DFT results

Compound & System & Theory & Remark & Adsorbate-induced vacuum level shift relative to the adsorbate-free surface [eV] \\
\hline
OH-terminated α-cristobalite SiO2(101) bearing 4.9 single Si–OH groups per square nanometer & adsorbed product of the step O-H* + Si(OEt)4 → O-Si(OEt)3* + EtOH, coverage 0.61 per nm² & r²SCAN on r²SCAN+rVV10 geometries & the product may have lower forms & -0.47 \\